| Formula | Space group | System | Method | Work function φ [eV] |
|---|---|---|---|---|
| Ge3Sc2SeZr2 | No. 63 | (010) surface | DFT-r2SCAN | 3.40 |